With RPBE//PBE0-D3(BJ), we obtain for the gas-phase reaction Al(dmap)I2 → Al(CH3N(CH2)CH2CH(CH3)O)I + HI (dmap: 1-dimethylamino-2-propoxide) (remark: not checked against measurements) an enthalpy of reaction at 298 K of 224.8 kJ/mol. With scalar-relativistic r2SCAN, we obtain for an isolated pair of neutral Be and Cr atoms (lowest electronic state found, spin-unrestricted) a ⟨S²⟩ at 0.7 Å of 1.00, a ⟨S²⟩ at 0.8 Å of 1.00, a ⟨S²⟩ at 0.9 Å of 1.00, a ⟨S²⟩ at 1 Å of 2.09, a ⟨S²⟩ at 1.1 Å of 2.21 and a ⟨S²⟩ at 1.2 Å of 2.14. With PBEsol ΔSCF on r2SCAN+rVV10 geometries, we obtain for a surface Ga atom (bonded to 3 As, and to N of the adsorbate; 0.2 Å below the adsorbate-free surface's top heavy atom) beside intact adsorbed SiMe3(NMe2) on bare GaAs(110) (coverage 0.74 per nm²) (remark: its lab check passed, but had no case like this) a gallium 2p3/2 core-electron binding energy shift (ΔCEBE) from the same level in the substrate of 0.10 eV. Calculations on TaN (P-6m2) (WC-type structure, in biaxial tension in (0001), equal strains in the plane, free along its normal) with DFT (PBEsol) (remark: not checked against measurements; in r2SCAN an instability sets in before the peak) yield a biaxial σ_ideal (true stress, first peak) of 68.5 GPa and a biaxial ε_eng at σ_peak of 20 %. Calculations on an inhibitor layer of octylphosphonic acid (bound by OctPO3H2 → PC8H18O3* + ½ H2) on bare Mo(110) (1.54 nm² cell, 0.7 molecules per nm²) with r2SCAN+rVV10 yield a mean O-Mo bond length to the surface of 2.28 Å, a mean charge of a molecule's largest adsorbed fragment from Bader analysis of -0.88 e and a change in the surface-normal dipole moment per cell compared with the uninhibited surface, positive if its positive end is on the vacuum side of 0.76 e Å. With ωB97X-D3(BJ), we obtain for gaseous Ta(OEt)5 (name: pentaethoxotantalum) a ZPVE of 9.650 eV. With DFT (r2SCAN), we obtain for NiAl (CsCl prototype), Σ5 (310)[001] symmetric tilt GB, Ru on Al site (substituting on the most compressed Al site, one solute atom per 0.78 nm²) (remark: not checked against measurements) a segregation energy from substitutional solution in the NiAl bulk (negative when the solute is bound) of 0.21 eV. With DFT (r2SCAN), we obtain for a Zn atom (bonded to 3 O; to 4 O without the defect; 1.70 Å from the defect) at an O vacancy (charge 0; the missing O was bonded to 4 Zn; nearest metals Zn at 1.6 Å, Zn at 1.7 Å, Zn at 1.7 Å, Zn at 1.9 Å and Zn at 3.7 Å) in amorphous Ga-Zn oxide (Ga:Zn = 1:5) (remark: not checked against measurements; a learned potential made the glass; with the core hole its sign may differ) an initial-state chemical shift of the Zn 1s binding energy from its mean in the defect-free film of 1.20 eV and a Zn 1s binding energy shift without final-state effects, relative to the same atom in the absence of the defect of 0.93 eV.